Computed values

formula; system; functional; remark; result
a-InGaZnO₄ at a low density of 5.53 g/cm³; "O atom (bonded to 3 In and 1 Ga; 3.31 Å from the defect) at an O vacancy holding one H (charge -1; as H on metal; the missing O was bonded to 3 In and 1 Ga; nearest metals Ga at 1.9 Å, In at 2.6 Å, In at 2.7 Å, In at 3.1 Å and Ga at 3.2 Å)"; r2SCAN; "not checked against measurements; a learned potential made the glass; metals trap two of the electrons, and in HSE06 such forms are almost never as stable as charge +1; includes a lasting rearrangement of the glass; without the cell's charged background, about 0.2 eV higher per unit of positive charge; with the core hole its sign may differ"; "initial-state O 1s core-level shift (CLS) from the mean O binding energy in the defect-free film -0.18 eV; ΔEB(O 1s, initial state) with respect to the same site in the defect-free cell -0.14 eV"
formation of [Al(H₂NSO₃)(H₂O)₅]²⁺ from [Al(H₂O)₆]³⁺ and H₂NSO₃⁻ in aqueous solution with release of H₂O; ligand, in any protonation state: sulfamate; PBE0-D3(BJ)/SMD//B3LYP-D4 with no outer waters; "the same calculation in ωB97M-V/SMD missed its lab check; the method's mean absolute error on like measurements is 8.8 log units"; log10 K_assoc at T = 25 °C 4.8
the reaction NiCl2* + H* → NiCl* + HCl* on Si-terminated NiSi2(111); -; rev-vdW-DF2; this method missed its lab check; E_act vs. separately adsorbed reactants 1.60 eV
hydroxylated alpha-Al₂O₃ (0001) carrying 15.3 × 10¹⁴ bridging OH/cm²; "band of the bend of OH bonded to two Al and Hf (mixed with the skeletal bend at CH bonded to two C; the 3rd highest in wavenumber of 3 such; 3 modes per cell) at the reacting site after the step O-H* + Hf(MeCp)2Me(OMe) → O-Hf(MeCp)2(OMe)* + CH4, 1.4 nm² supercell"; PBEsol; "not checked against measurements; the product may have lower forms"; absolute IR intensity A per cell (E-field perpendicular to the surface) 14 km/mol
NH2 adsorbed on AlN(0001), with NH2 on three in four of the top Al atoms and NH3 on the rest; coverage 1.00 per nm², intact; rev-vdW-DF2//r2SCAN+rVV10; "not checked against measurements; the slab has an unscreened polarization field"; Ead (negative values indicate attraction to the surface) -0.28 eV
reaction Mo((CH3)3CN)2Cl2* + BH2* → Mo((CH3)3CN)2Cl* + BH2Cl* on Mo(110); -; r2SCAN+rVV10//rev-vdW-DF2; this method puts whole depositions too far uphill; surface reaction energy ΔE, each adsorbate in its own cell 0.87 eV
tetragonal (P4mm) PbTiO₃(001) sandwiched between SrO-terminated SrRuO₃(001) electrodes under short-circuit conditions; 17 cation planes thick, ending in TiO2, cubic perovskite SrRuO3 strained to fit the film, abrupt single-domain model, with Sn in place of all the outermost cations at its top interface, polarized toward the top interface; r2SCAN+rVV10; "not checked against measurements; sensitive to spin; a band edge is near the Fermi level in r2SCAN+rVV10, so carriers may spill into the film"; displacement field D in the middle of the film 34.6 μC/cm2
gas-phase dissociation nPrNH2 → nPr + NH2; parent molecule: propylamine; CCSD(T)//ωB97X-D3(BJ); not checked against measurements; bond dissociation energy at 0 K 3.58 eV